rhombohedral NaRhSe₂ (112̄0) surface (R3̄m), film thickness 5.7 Å by DFT-HSE06 (remark: doubtful) => work function Φ 4.58 eV
monoclinic MoSe₆V₂ (C2/m), 2D slab, 1L nanosheet by r2SCAN+D3(BJ) => work function Φ 5.32 eV
tetragonal Hf₄MnRh₃ (110) surface (P4/mmm), film thickness 6.8 Å by DFT-PBEsol => work function Φ 4.17 eV
rhombohedral Al₄Cu₂Fe (0001) surface (R3̄m), film thickness 19.7 Å by WC => work function Φ 4.33 eV
hexagonal MoNi₃Pt₃ (0001) surface (P6₃/m), film thickness 4.3 Å by vdW-DF2 => work function Φ 5.52 eV
hexagonal CoIn₈ (101̄0) surface (P6̄2m), film thickness 6.7 Å by DFT-HSE06 => work function Φ 4.31 eV
cubic TeTi₃ (111) surface (Pm3̄m), film thickness 7.1 Å by DFT-r2SCAN => work function Φ 3.81 eV
RuVW, (100)-oriented film, ~8 Å thick, outermost Ru replaced by Fe by DFT-r2SCAN (remark: doubtful) => work function Φ 3.80 eV
Au₂BaInSn, (100)-oriented film, ~9 Å thick, outermost Au replaced by Pt by DFT (LDA) => work function Φ 3.48 eV
tetragonal Co₅TaV₂ (100) surface (I4/mmm), film thickness 9.0 Å by BEEF-vdW => work function Φ 4.67 eV
monoclinic AlN₃Sc₂ (100) surface (P2₁/m), film thickness 10.6 Å by r2SCAN+D3(BJ) => work function Φ 3.57 eV
Ti6Bi2P, (10-10) film, about 12 Å thick (on the ordered crystal's own axes) by v2-sregTM => work function Φ 4.05 eV
hexagonal Ga₃RuSr₂ (101̄0) surface (P6₃/mmc), film thickness 5.0 Å by r2SCAN+rVV10 => work function Φ 2.35 eV
tetragonal GaPd₂SiSr (100) surface (P4/nmm), film thickness 8.6 Å by DFT (LDA) => work function Φ 3.82 eV
In₂Se, (001)-oriented film, slab thickness of about 9 Å by WC => work function Φ 3.91 eV
Ag (311) surface, film thickness 4.9 Å by DFT-PBEsol => work function Φ 4.34 eV [experiment: Ag (Fm-3m): work function 4.6 eV]